Simulation summary

Q: What does r2SCAN+rVV10 give for Rh_3 supported on CH3-passivated Si(111), every top-layer Si atom capped by a single CH3 (lowest form found, unreacted with the surface) (remark: this method missed its lab check; may include a change of the surface itself; an atom lies within the surface; includes the cost of raising sunken adatoms to the surface; rests on an intact structure that is metastable against reacting with the surface)?
A: The E_detach (one atom to an isolated adatom) is -1.57 eV.

Q: What does RPBE give for a 3-atom Ni cluster on TiN(111), with a full layer of O in the places of the next N (lowest form found, unreacted with the surface) (remark: the same calculation in r2SCAN+rVV10 missed its lab check; rests on an intact structure that is metastable against reacting with the surface; an idealized termination)?
A: The E_detach (one atom to an isolated adatom) is 1.47 eV.